YCuSe2 (P21/c, monoclinic) (-1.5% biaxial strain in the (100) plane) was studied in GGA-PBEsol, where its longest center-to-vertex distance in the Se coordination polyhedron equals 2.518 Å and its out-of-plane strain normal to (100) equals 1.543 %. AuNiSe2 (Amm2, orthorhombic) was studied in GGA-PBEsol, where its longest center-to-vertex distance in the Se coordination polyhedron equals 2.574 Å.